First-principles data

r2SCAN run on β-Si3N4 [P6_3/m], complex formed by a C-for-N substitution and a B-for-Si substitution, charge +2, C1 symmetry, local vibrational mode: the 3rd highest of 3 (remark: may lie within the host's longitudinal optical band) finished: fraction of the mode's kinetic energy localized on the defect's B atom = 0.20, fractional contribution of a nearby nitrogen atom to the kinetic energy of the mode (greater of 2 such contributions) = 0.16, modal KE fraction (nearby N, lower value of 2) = 0.09, squared amplitude of the normalised mass-weighted eigenvector on one N atom at a distance of 1.48 Å from the defect B = 0.08, fraction of the mode's kinetic energy on a nearby Si atom = 0.05, squared amplitude of the normalised mass-weighted eigenvector on one N atom at a distance of 1.47 Å from the defect B = 0.04
r2SCAN run on InGaZnO4 [P2/m], complex formed by a N-for-O substitution and a N-for-O substitution, Ga and Zn ordered in rows, charge +1, Ci but nearly C2h symmetry, local vibrational mode: the 2nd highest of 3 found about its light atoms (remark: the defect has a further local mode, which wasn't calculated) finished: fractional contribution to the mode's kinetic energy from the defect's other nitrogen atom = 0.35, proportion of the vibrational mode's kinetic energy carried by one atom of the defect's nitrogen pair = 0.34, fractional contribution of a nearby oxygen atom to the kinetic energy of the mode (greater of 2 such contributions) = 0.10, modal KE fraction (nearby O, lower value of 2) = 0.09, fraction of the mode's kinetic energy on a Ga atom 1.85 Å from the defect's N atom (larger fraction of 2 such atoms) = 0.06, lesser of the fractional contributions to the mode kinetic energy from the 2 Ga neighbours 1.85 Å away from the N of the defect = 0.05
r2SCAN run on diamond cubic Si [Fd-3m], complex formed by a substitutional In impurity and a substitutional B impurity, charge -1, C3v symmetry, local vibrational mode: the only one, 2-fold degenerate finished: fraction of the mode's kinetic energy localized on the defect's B atom = 0.79, maximum kinetic energy distribution (KED) fraction among the 3 silicon atoms 2.04 Å from the defect's boron = 0.07, 2nd highest kinetic energy distribution (KED) fraction among the 3 silicon atoms 2.04 Å from the defect's boron = 0.07, 3rd largest fractional contribution to the mode kinetic energy among the 3 Si neighbors 2.04 Å away from the B of the defect = 0.07
r2SCAN run on 4H-SiC, complex formed by a vanadium-for-Si substitution and a Si-on-C antisite defect, 4H polytype, charge +2, Cs symmetry, local vibrational mode: the 3rd highest of 5, mostly of atoms other than the defect's Si, in a phonon gap finished: fraction of the mode's kinetic energy on a C atom 1.92 Å from the defect's Si atom (larger fraction of 2 such atoms) = 0.21, fractional contribution of a nearby carbon atom to the kinetic energy of the mode (greater of 2 such contributions) = 0.19, lesser of the fractional contributions to the mode kinetic energy from the 2 C neighbours 1.92 Å away from the Si of the defect = 0.15, modal KE fraction (nearby C, lower value of 2) = 0.11